Calculated properties

Compound & Space group & System & Method & Remark & Result \\
\hline
ZrSrSi$_2$O$_7$ & #14 & - & DFT-r2SCAN & - & highest phonon frequency 1118 cm-1; highest longitudinal phonon frequency at gamma 1118 cm-1; mean phonon frequency 450 cm-1; Debye temperature of the mean phonon frequency 862 K; widest phonon gap 141 cm-1; zero point energy 83.6 meV/atom \\
collinsite (Ca$_2$Mg(PO$_4$)$_2$·2H$_2$O) & - & holes & HSE06 with spin–orbit coupling & - & Seebeck coefficient at 600 K (doping 1e+18 per cm³) 748 μV/K; Seebeck coefficient at 600 K (doping 1e+19 per cm³) 550 μV/K; Seebeck coefficient at 600 K (doping 1e+20 per cm³) 353 μV/K; Seebeck coefficient at 600 K (doping 1e+21 per cm³) 167 μV/K \\
CrLaTeO$_6$ & #163 & at 300 K & r2SCAN+U & - & lattice thermal conductivity (a) 8.6 W/(m K); lattice thermal conductivity (b) 8.6 W/(m K); lattice thermal conductivity (c) 6.2 W/(m K) \\
Ag2HfAs2O6 & C2/m & holes & r2SCAN with spin–orbit coupling & - & Seebeck coefficient at 300 K (doping 1e+18 per cm³) 505 μV/K; Seebeck coefficient at 300 K (doping 1e+19 per cm³) 310 μV/K; Seebeck coefficient at 300 K (doping 1e+20 per cm³) 134 μV/K; Seebeck coefficient at 300 K (doping 1e+21 per cm³) 43 μV/K \\
Ba$_2$SrP$_2$O$_8$ & #166 & - & DFT-r2SCAN & - & strongest infrared line 986 cm-1; strongest infrared line's intensity 3455 km/mol; total infrared intensity 8274 km/mol; highest polar longitudinal frequency 1155 cm-1 \\
InPS$_4$ & #82 & - & DFT-r2SCAN & - & strongest Raman line 265 cm-1; strongest Raman line percent of area 50; strongest Raman line efficiency 2000 ×10⁻⁹ per cm per sr; total Raman efficiency 3900 ×10⁻⁹ per cm per sr; mean electronic permittivity 5.11 \\
GaSc$_3$C & #221 & - & r2SCAN with spin–orbit coupling & The undoped crystal's own electrons and holes change the coefficient by 10 μV/K or more up to 10²⁰ per cm³ at 300 K, up to 10²⁰ at 600 K and up to 10²¹ at 900 K, and the second set's often at heavier doping and lower temperature too. Those values, of which some even have their sign reversed, hang on the overlap, and on giving electrons and holes the same relaxation time. r2SCAN can close a real gap. HSE06 gives these bands no gap & undoped carriers of each sign (300 K) 8.5e+19 per cm³; undoped carriers of each sign (600 K) 1.6e+20 per cm³; undoped carriers of each sign (900 K) 2.9e+20 per cm³ \\
1T-ZrTe2 & P-3m1 & - & r2SCAN+rVV10 & - & mean phonon frequency 114 cm-1; Debye temperature of the mean phonon frequency 218 K; widest phonon gap 0 cm-1; zero point energy 21.2 meV/atom; isochoric specific heat at 298 K 0.210 J/(g K) \\